## Ba4SbPO (I4mm), electrons
HSE06 + spin-orbit coupling results
thermoelectric power (TEP) at 900 K with doping of 1e+18 per cubic centimetre: -502 uV/K
thermoelectric power (TEP) at 900 K with doping of 1e+19 per cubic centimetre: -309 uV/K
thermoelectric power (TEP) at 900 K with doping of 1e+20 per cubic centimetre: -136 uV/K

## CaAu2F12 (#5), holes
r2SCAN + spin-orbit coupling results
remark: The holes are so heavy that they may hop rather than move in bands, which the calculation assumes
thermoelectric power (TEP) at 900 K with doping of 1e+18 per cubic centimetre: 866 uV/K
thermoelectric power (TEP) at 900 K with doping of 1e+19 per cubic centimetre: 668 uV/K
thermoelectric power (TEP) at 900 K with doping of 1e+20 per cubic centimetre: 470 uV/K
thermoelectric power (TEP) at 900 K with doping of 1e+21 per cubic centimetre: 268 uV/K

## Ruddlesden-Popper Ba2ZrO4, holes
r2SCAN + spin-orbit coupling results
thermoelectric power (TEP) at 900 K with doping of 1e+18 per cubic centimetre: 833 uV/K
thermoelectric power (TEP) at 900 K with doping of 1e+19 per cubic centimetre: 635 uV/K
thermoelectric power (TEP) at 900 K with doping of 1e+20 per cubic centimetre: 437 uV/K
thermoelectric power (TEP) at 900 K with doping of 1e+21 per cubic centimetre: 241 uV/K

## BiSiTe3 (R-3), electrons
HSE06 + spin-orbit coupling results
thermoelectric power (TEP) at 900 K with doping of 1e+18 per cubic centimetre: -160 uV/K
thermoelectric power (TEP) at 900 K with doping of 1e+19 per cubic centimetre: -278 uV/K
thermoelectric power (TEP) at 900 K with doping of 1e+20 per cubic centimetre: -160 uV/K

## AgAlP2Se6 (C2), holes
HSE06 + spin-orbit coupling results
thermoelectric power (TEP) at 900 K with doping of 1e+18 per cubic centimetre: 698 uV/K
thermoelectric power (TEP) at 900 K with doping of 1e+19 per cubic centimetre: 500 uV/K
thermoelectric power (TEP) at 900 K with doping of 1e+20 per cubic centimetre: 310 uV/K
thermoelectric power (TEP) at 900 K with doping of 1e+21 per cubic centimetre: 149 uV/K

## BaAg2GeSeS3 (#1), holes
r2SCAN + spin-orbit coupling results
remark: The undoped crystal's own electrons and holes change the coefficient by 10 μV/K or more up to 10¹⁸ per cm³ at 900 K, and the second set's often at heavier doping and lower temperature too. Those values hang on the gap, and on giving electrons and holes the same relaxation time. r2SCAN usually makes a gap too narrow. HSE06 gives these bands a gap of 1.46 eV
thermoelectric power (TEP) at 900 K with doping of 1e+18 per cubic centimetre: 506 uV/K
thermoelectric power (TEP) at 900 K with doping of 1e+19 per cubic centimetre: 347 uV/K
thermoelectric power (TEP) at 900 K with doping of 1e+20 per cubic centimetre: 165 uV/K

## LaScGeO5 (#15), electrons
HSE06 + spin-orbit coupling results
thermoelectric power (TEP) at 900 K with doping of 1e+18 per cubic centimetre: -543 uV/K
thermoelectric power (TEP) at 900 K with doping of 1e+19 per cubic centimetre: -347 uV/K
thermoelectric power (TEP) at 900 K with doping of 1e+20 per cubic centimetre: -164 uV/K

## Rb3Nb(O2)4 (#121), holes
HSE06 + spin-orbit coupling results
remark: The holes are so heavy that they may hop rather than move in bands, which the calculation assumes
thermoelectric power (TEP) at 900 K with doping of 1e+18 per cubic centimetre: 830 uV/K
thermoelectric power (TEP) at 900 K with doping of 1e+19 per cubic centimetre: 632 uV/K
thermoelectric power (TEP) at 900 K with doping of 1e+20 per cubic centimetre: 433 uV/K
thermoelectric power (TEP) at 900 K with doping of 1e+21 per cubic centimetre: 234 uV/K